r²SCAN gives Pt4Ni3Sc [I4/mmm] a formation energy of -0.51 eV per atom. r2SCAN+rVV10 gives fcc silver a formation energy of 0.00 eV per atom. r²SCAN predicts that the SnGaNi(3 3 1) surface [F-43m] (ISPIN = 1) has a surface energy of 1.07 J/m². RPA, on RPBE's structures predicts that the Ir6Zr2B(1 1 1) surface [Fm-3m] (sites: 2) has an adsorption energy of CO in the RPA of -1.58 eV.